formula  symmetry  theory  remark  net magnetization [μB per atom]
orthorhombic NPaS  Pnma, orthorhombic  optB86b-vdW  -  0.00
tetragonal Nb₃O₁₀Ru₂  P4₂/mnm, tetragonal  r2SCANh  -  0.07
trigonal ordered Mg₀.₅Cd₁.₅Sb₄SiBr₈  P3̄m1, trigonal  r2SCAN+rVV10  -  0.00
monoclinic KPdSe  P2₁/c, monoclinic  r2SCAN  -  0.00
orthorhombic RhSiTe  Pbca, orthorhombic  r2SCAN+rVV10  -  0.00
pyrochlore La₂O₇Ti₂  Fd3̄m, cubic  r2SCAN+U  -  0.00
rhombohedral BaN₄ScZr₂  R3̄m, rhombohedral  r2SCAN  -  0.00
rhombohedral CaGaGeTe₂Y  R3̄m, rhombohedral  r2SCAN+rVV10  -  0.00
RbPb2BiSe4  R3m  r2SCAN+rVV10  -  0.00
tetragonal Mo₂O₆V  P4₂/mnm, tetragonal  r2SCAN  -  0.00
orthorhombic CSi  Pnma, orthorhombic  HSE06  -  0.00
orthorhombic HMgP  Ama2, orthorhombic  HSEsol  -  0.00
hexagonal HfTe₂  P6₃mc, hexagonal  optB86b-vdW  -  0.00
PbHg6In8Te20  I-4  r2SCAN+rVV10  -  0.00
monoclinic Li₂Mg₂SiSr₂Te₃  Pm, monoclinic  r2SCAN  -  0.00
Ti3Fe5Ge2  R-3m  r2SCAN  -  0.00
orthorhombic Cs₂PtTe₂  Cmmm, orthorhombic  r2SCAN+rVV10  -  0.00
TlCu5O3  P-3m1  r2SCAN+U+rVV10  -  0.00
triclinic O₃₂Sb₂Sn₂₃Sr₇  P1, triclinic  r2SCAN  -  0.00
rhombohedral HfPdS₆Ti₂  R3̄, rhombohedral  r2SCAN  -  0.00
Ru8Te13S3  R3  r2SCAN+rVV10  -  0.00
NbVO5  P21/m  r2SCAN+rVV10  -  0.00
triclinic CrCuO₄  P1̄, triclinic  r2SCAN+U+rVV10  the magnetic order is undecided  0.17
monoclinic Cu₂Se₂SnTe₂Zn  C2, monoclinic  r2SCAN+rVV10  -  0.00